First-principles data

## tetragonal Fe$_{3}$Co$_{4}$ [I4/mmm], neutral interstitial carbon atom (C$_\text{i}$), simulation box of 35 atoms
r²SCAN results
density of states within about 0.4 eV of the Fermi level: 0.448 states/eV per atom
spin polarisation near the Fermi level: -36.56 %
net spin moment of the cell: 78.08 μB
largest spin moment on one atom: 3.058 μB

## triclinic Nb$_{2}$W$_{2}$S$_{5}$Se$_{3}$ [P1], tellurium at the selenium position (Te$_\text{Se}$) (site 3 of 3), 1 of 6 replaced
r2SCAN+rVV10 results
density of states within about 0.4 eV of the Fermi level: 0.366 states/eV per atom